r²SCAN+rVV10 gives NbSr<sub>2</sub>O<sub>3</sub>N (space group Imm2) a calculated lowest direct bandgap of 2.09 eV.